formula	system	theory	remark	result
CH3F(ads) on bare monoclinic-phase HfO2(-111)	not dissociated, surface concentration 0.76E14 cm-2	RPBE-D3//r²SCAN+rVV10	not checked against measurements	binding energy to the surface (negative if bound) -0.51 eV
AlMe2(OiPr) adsorbed on bare β-Si3N4(0001)	not dissociated, surface concentration 0.67E14 cm-2	rev-vdW-DF2//r²SCAN+rVV10	not checked against measurements; counts from the monomer, though the vapour can be largely dimers; the surface is metastable, as it has a lower form; at best metastable, as a reacted form is lower in r2SCAN+rVV10	binding energy to the surface (negative if bound) -4.87 eV
H2 on the Al-terminated (110) surface of Al3Ti precovered with 11.4 Cl/nm²	surface cell area 1.4 nm²	RPBE//rev-vdW-DF2	the same calculation in rev-vdW-DF2 missed its lab check on clean surfaces; the surface itself rearranges; an adsorbed state may be short-lived; the layer has a lower arrangement that the search missed; may include a further rebuilding of the surface	ΔE_ads (negative for stable adsorption) 0.02 eV; change in adsorption energy relative to the clean surface (positive = weaker binding) 0.01 eV
AlI3 on Al/Ir-terminated IrAl(110) with 15.6 preadsorbed Ir atoms per nm²	surface cell area 1.02 nm²	optB88-vdW//rev-vdW-DF2	the same calculation in rev-vdW-DF2 missed its lab check on clean surfaces; a bond is so stretched that an adsorbate may be little more than its pieces; an adsorbed state may be short-lived; it may split as it lands	ΔE_ads (negative for stable adsorption) -3.65 eV
aniline adsorbed on zinc-blende ZnS(110), with one H2S for each top Zn, a third of them split into SH and H	not dissociated, surface concentration 0.82E14 cm-2	rev-vdW-DF2//r²SCAN+rVV10	not checked against measurements; at best metastable, as a reacted form is lower in r2SCAN+rVV10	binding energy to the surface (negative if bound) -0.55 eV
SiH3CH3* on Si-terminated TaSi2(10-12) precovered by CH3O* at 7.9 nm⁻²	surface cell area 1.53 nm²	rev-vdW-DF2	this method missed its lab check on clean surfaces; the surface itself rearranges; the layer rearranges into a lower form than its reference; an adsorbed state may be short-lived; it may split as it lands; the layer has a lower arrangement that the search missed; the search may have missed a lower arrangement of the layer; may include a further rebuilding of the surface	ΔE_ads (negative for stable adsorption) -0.26 eV
CH3OH coadsorbed with acac on Rh(111) (acac preadsorbed at 1.3 nm⁻²)	1.57 nm² cell, acac: acetylacetonate	RPBE//rev-vdW-DF2	the same calculation in rev-vdW-DF2 missed its lab check on clean surfaces	ΔE_ads (negative for stable adsorption) -0.07 eV
Ni(CO)4 on Ni/Si-terminated NiSi(111) in the presence of preadsorbed CO (6.9 × 10¹⁴ cm⁻²)	surface cell area 1.16 nm²	rev-vdW-DF2	this method missed its lab check on clean surfaces; the surface itself rearranges	ΔE_ads (negative for stable adsorption) -0.43 eV
atomic Cl adsorbed on Si-terminated tetragonal WSi2(112) precovered with 4.8 I per nm²	1.24 nm² cell	RPBE//rev-vdW-DF2	the same calculation in rev-vdW-DF2 missed its lab check on clean surfaces; the surface itself rearranges; the layer rearranges into a higher form than its reference, and a lower one may exist	ΔE_ads (negative for stable adsorption) -1.98 eV; change in adsorption energy relative to the clean surface (positive = weaker binding) 1.51 eV
atomic Cl adsorbed on Si-terminated tetragonal MoSi2(112) precovered with 5.6 I per nm²	1.24 nm² cell	rev-vdW-DF2	this method missed its lab check on clean surfaces; the surface itself rearranges; the search may have missed a lower arrangement of the layer	ΔE_ads (negative for stable adsorption) -3.01 eV; change in adsorption energy relative to the clean surface (positive = weaker binding) 0.77 eV
AlMe2(OiPr) adsorbed on bare GaN(10-10)	coverage 1.01 per nm², intact	RPBE-D3//r²SCAN+rVV10	not checked against measurements; counts from the monomer, though the vapour can be largely dimers; at best metastable, as a reacted form is lower in r2SCAN+rVV10	binding energy to the surface (negative if bound) -3.04 eV
SiCl2 adsorbed on Si-terminated Mo3Si(110) precovered with 11.8 O per nm²	1.35 nm² cell	optB88-vdW//rev-vdW-DF2	the same calculation in rev-vdW-DF2 missed its lab check on clean surfaces; the surface itself rearranges; the layer rearranges into a higher form than its reference, and a lower one may exist; the layer has a lower arrangement that the search missed	ΔE_ads (negative for stable adsorption) -1.85 eV; change in adsorption energy relative to the clean surface (positive = weaker binding) 0.48 eV